Simulation summary

| Compound | Space group | Functional | Result |
|---|---|---|---|
| Pd1 Sc4 | No. 139 | r²SCAN+rVV10, from the Fermi surface | average plasma frequency ωp 2.60 eV |
| C1 Os7 V2 | No. 194 | r²SCAN | modulus of elasticity in shear 227 GPa; Young's modulus 568 GPa |
| Ca1 Pd5 | No. 191 | r²SCAN | modulus of elasticity in shear 52 GPa; Young's modulus 138 GPa |
| Si8 Sr1 Th3 | No. 191 | r²SCAN | ΔHf -0.55 eV/atom |